DFT results

zincblende SiGe, point defect Ir_Si, an ordered alloy, charge 0, spin 1/2, about C3v symmetry, nucleus: Ge with 4 Si at 2.40 Å, 5.99 Å from the atom with the most spin, mean of 3 alike | r²SCAN on HSE06 geometries | Voronoi spin population of the atom 0.022 electrons
diamond-cubic Ge (space group Fd-3m), Mo on Ge's site, at the measured lattice, charge 0, spin 1, about Td symmetry, nucleus: Ge with 4 Ge at 2.45 Å, 4.03 Å from the atom with the most spin, mean of 12 alike | DD-PBE0 on HSE06 geometries | Voronoi spin population of the atom 0.013 electrons
(111) face of bare iridium, ordered monolayer of the phosphonic acid C6H6F9O3P (R-PO(OH)2 → RPO3H* + ½ H2, R = 1H,1H,2H,2H-perfluorohexyl), 2.62 molecules per square nanometre, with 1 in the computational cell | optB88-vdW on rev-vdW-DF2 geometries (remark: this kind of calculation missed its lab check; such changes were mostly too negative; noisy by about 0.05 eV) | overlayer-induced change in work function ΔW 0.11 eV
A-type La₂O₃, point defect Ni_La, N↑ − N↓ equivalent to 2 μB at q = -1 and 1 μB at q = -2, higher-lying local minimum at q = -1 | HISS (remark: it has rearranged away from the named sites; such values missed their lab check) | vertical emission energy for radiative electron capture at charge state -1 0.79 eV | vertical electron photoionization energy of the defect in charge state -2 3.32 eV
vacant C site near the interface of SiO₂ on 4H-SiC(112̄0), in 4H-SiC, d = 2.3 Å from interface 1, site CN = 4 (Si) | hybrid DFT (HSE06) (remark: one site in one model; the carrier is trapped on other atoms nearby; involves a charge that breaks a bond of the interface's own; this method missed its lab check) | E_vert(+1 → 0) − EV in 4H-SiC 1.88 eV | E_rel (q: +1 → 0, after the vertical transition) 0.57 eV | E_vert(0 → +1) − EV in 4H-SiC 0.75 eV | E_rel (q: 0 → +1, after the vertical transition) 0.56 eV | mass-weighted displacement ΔQ between charge states +1 and 0 1.5 amu^½ Å
antiferrodistortive SrTiO₃, point defect Au_Ti, net magnetization 0 μB (q = +1), 1 μB (q = 0) | DD-r²SCAN + one-dimensional multiphonon theory with HSE06 coupling (remark: one charge is never the lowest (negative U); the carrier changes its orbital on the way; depends on the cell's size; may include a distortion of the host itself; such values missed their lab check badly, and real capture can be far faster) | hole trapping cross-section at room temperature, direct multiphonon mechanism, trap charge 0 before capture 1.6e-17 cm²
wurtzite GaN (space group P63mc), Al on Ga's site next to Si on Ga's site, charge +1, Cs symmetry, local vibrational mode: the 5th highest of 9 found about its light atoms, shared by the defect's Al and Si, in a phonon gap | DFT (r2SCAN) (remark: further local modes may be missing) | kinetic energy distribution (KED) fraction for the Al atom in the defect 0.31 | kinetic energy distribution (KED) fraction for the Si atom in the defect 0.25 | proportion of the vibrational mode's kinetic energy carried by an N neighbour 1.78 Å away from the Si of the defect (greatest share of 3 such neighbours) 0.06 | proportion of the vibrational mode's kinetic energy carried by an N neighbour 1.78 Å away from the Si of the defect (2nd greatest share of 3 such neighbours) 0.06 | fractional contribution to the mode's kinetic energy from the 3rd largest contributor of 3 nitrogen atoms 1.78 Å from the defect's silicon 0.06 | mode kinetic energy fraction on N at 1.79 Å from the defect's Si 0.04
In segregated at the Σ9 (114)[11̄0] symmetric tilt grain boundary in fcc Cu, 1 solute atom per 1.08 nm² | RPBE (remark: the same calculation in r2SCAN missed its lab check) | minimum segregation energy over all sites, relative to a substitutional site in bulk Cu (negative if bound) -0.52 eV
Os2Al3 (space group I4/mmm), free-standing 1.42 nm thick (001) film, 10 atomic layers, both faces Al-terminated and cut 1.26 Å above the next Os layer | DFT (r2SCAN) (remark: this method missed its lab check on elements' work functions) | WF 3.23 eV
baddeleyite-type HfO₂, nearest-neighbor Lu_Hf–Ti_Hf pair, charge 0, spin 1/2, about C1 symmetry, nucleus: O with 3 Hf at 2.04 to 2.18 Å, 2.74 Å from the atom with the most spin | hybrid DFT (HSE06) | ¹⁷O HFC principal value Aii (lowest in magnitude) -0.67 MHz | principal component of A(¹⁷O) with the second-largest magnitude -1.07 MHz | ¹⁷O A-tensor eigenvalue of largest magnitude -23.5 MHz | core spin-polarisation contribution to A_iso(¹⁷O) 6.27 MHz
F_O in amorphous In-Ga-Zn-O (In:Ga:Zn = 2:1:2) | hybrid DFT (HSE06) (remark: a learned potential made the glass; not checked against measurements; some of the neutral vacancies are shallow in r2SCAN, and may ionise in a larger cell) | standard deviation over sites of the Fermi level, counted upwards from the conduction band minimum, at which the ion takes two electrons and parts into a neutral O vacancy and a distant ion (charge +1) 0.22 eV
gas-phase ligand exchange between ReF₆ and SiCl₄ to form ReClF₅ and SiCl₃F | PW6B95-D3(BJ)//ωB97X-D3(BJ) (remark: not checked against measurements; strong spin-orbit coupling is left out) | enthalpy of reaction at 298 K -47.1 kJ mol⁻¹
AlBr at Al-terminated ZrAl₃(110) (D0₂₃ phase) | rev-vdW-DF2 (remark: this method missed its lab check on binding energies; some starts fell apart, so it may be short-lived) | adsorption Gibbs free energy ΔG_ads(T, p) at T = 200 °C and p = 10 Pa, harmonic approximation -0.72 eV | adsorption Gibbs free energy ΔG_ads(T, p) at T = 300 °C and p = 10 Pa, harmonic approximation -0.48 eV | adsorption Gibbs free energy ΔG_ads(T, p) at T = 400 °C and p = 10 Pa, harmonic approximation -0.25 eV
amorphous Ga-Zn oxide (Ga:Zn = 1:5), O atom (bonded to 4 Zn; 3.09 Å from the defect) at an O vacancy (charge 0; the missing O was bonded to 4 Zn; nearest metals Zn at 1.6 Å, Zn at 1.7 Å, Zn at 1.7 Å, Zn at 2.0 Å and Zn at 3.1 Å) | DFT (r2SCAN) (remark: not checked against measurements; a learned potential made the glass; with the core hole its sign may differ) | initial-state O 1s core-level shift (CLS) from the mean O binding energy in the defect-free film 0.09 eV | initial-state O 1s core-level shift (CLS) from the same atom's binding energy in the pristine structure 0.06 eV
cluster of 2 Mn atoms on W(110) precovered with 0.5 ML of O at threefold sites in a (2×1) pattern, minimum-energy geometry found, adsorbate–surface reaction allowed | r²SCAN+rVV10 (remark: it reacts with the surface, and a lower structure may well be missing) | shortest Mn-Mn bond length in the cluster 2.57 Å | minimum distance to surface O atoms 2.04 Å | Bader net charge on the supported cluster (positive = electron-deficient) 1.28 e | Hirshfeld net spin population N↑ − N↓ of the cluster 0.5 μB | adhesion energy from a single-point free-cluster reference at the supported geometry (positive if bound) 5.19 eV
a-In–Ga–Zn–O with cation ratio In:Ga:Zn = 3:2:1, Zn atom (bonded to 5 O at 1.91 to 2.22 Å), pristine structure from quench run 7 | r²SCAN with semicore states (remark: such values missed their lab check; a learned potential made the glass) | ⁶⁷Zn C_Q 21.0 MHz
InP, point defect Ta_In, most favourable atomic arrangement for each defect charge | hybrid DFT (HSE06) | (+1/0) charge transition level above the VBM at -1.5% hydrostatic volume change 0.928 eV | (+1/0) charge transition level above the VBM at +1.5% hydrostatic volume change 0.946 eV | (+1/0) transition level above the valence band maximum under -2% biaxial (001) in-plane strain, for the lowest-energy orientation 0.885 eV | (+1/0) transition level above the valence band maximum under +2% biaxial (001) in-plane strain, for the lowest-energy orientation 0.848 eV | ε(+1/0) − E_VBM for the lowest-energy orientation under [110] uniaxial stress at -1% strain 0.891 eV | ε(+1/0) − E_VBM for the lowest-energy orientation under [110] uniaxial stress at +1% strain 0.913 eV
reaction SiH3CH3* → CH3* + SiH3* on Si-terminated PtSi(011) (axes b < a < c) precovered with 3.8 CH3 per nm², slab cell with a surface area of 1.58 nm² | harmonic transition-state theory on optB88-vdW//rev-vdW-DF2 (remark: the same calculation in rev-vdW-DF2 missed its lab check on clean surfaces' barriers) | log10 k_fwd (s⁻¹) at 200 °C -3.2 | log10 k_fwd (s⁻¹) at 300 °C -0.6 | log10 k_fwd (s⁻¹) at 400 °C 1.1 | log10 of the reverse rate coefficient in s⁻¹ per surface site at 300 °C, for unit coverages of the reacting species -10.2 | base-10 logarithm of the reaction probability per incident gas molecule at 300 °C, if not blocked by the layer -12.0
alpha-Al₂O₃ (space group R3̄c), point defect Sc_Al, -1 charge state with 1 unpaired spin, without phonon-carrier scattering, isotropic average | PBEsol (partly with r²SCAN force constants) + T-matrix and Boltzmann transport (remark: the same calculation in r2SCAN missed its lab check on dopants that give free carriers; the defect's scattering is probably a little low; leaves out scattering by the defect's spin or reorientation; sensitive to a small gap between the defect's levels) | defect density required to reduce the lattice thermal conductivity by 10% at room temperature 6.1e+19 per cm³
oxidation of the Ge-Ge bond in the Ge(GeH₃)₂(OH)-GeH₃ cluster (a model for germanium) by CH3C(O)OOH in the presence of HF in aqueous medium, 1 mol dm⁻³ preassociated etchant, 3 further water molecules treated explicitly, oxidation in more than one elementary step | r²SCAN-D4/SMD//B3LYP-D4 (remark: this method missed its lab check; ωB97M-V's barriers for Ge and SiGe are far above those from measured etch rates) | largest free energy barrier at 25 °C measured from the reactants or any preceding minimum 62.8 kJ mol⁻¹ | log10(k_Eyring/s⁻¹) per bond at 25 °C with 1 mol/L pre-associated etchant 1.8
3C-SiC, point defect Rh_Si, net magnetization 1 μB (q = 0), 2 μB (q = -1) | HISS (remark: such barriers missed their lab check, and real ones can be far lower) | classical electron capture barrier at charge 0 from the configuration coordinate diagram 0.00 eV | Marcus activation energy for electron capture by the defect in charge state 0 0.00 eV
amorphous HfO₂/amorphous SiO₂ heterostructure, O atom (bonded to 1 H at 0.97 Å and 3 Hf at 2.18 to 2.33 Å; bonded to the added H; 3.2 Å into the amorphous HfO2 from the interface) at interstitial H (charge +1; 4.0 Å into the amorphous HfO2 from the interface) in a stack | r²SCAN ΔSCF on HSE06 geometries (remark: atoms' shifts narrowly missed their lab check; one small model of the interface; includes a wider rearrangement of the stack) | O 1s binding energy shift relative to the average inside the defect-free amorphous HfO₂ 2.20 eV
H_i defect in amorphous In-Y oxide, cation ratio In:Y = 5:1 | HISS (remark: a learned potential made the glass; not checked against measurements; some of its traps are shallow in r2SCAN, and may ionise in a larger cell) | site-to-site standard deviation of the energy difference between the OH configuration with two adjacent trapped electrons and the hydride configuration (q = -1) 0.37 eV
AlN, nearest-neighbor B_Al–Ga_Al pair, charge +1, spin 1/2, about C1 symmetry, nucleus: N with 4 Al at 1.87 to 1.90 Å, 2.9 Å from the atom with the most spin, the higher in isotropic coupling's size of 2 such | PBEsol on HSE06 geometries | ¹⁴N Fermi contact hyperfine constant 2.55 MHz | axial part b of the ¹⁴N hyperfine interaction (A∥ = a_iso + 2b) 2.91 MHz | ¹⁴N nuclear quadrupole coupling constant 0.22 MHz | Voronoi spin population of the atom 0.054 electrons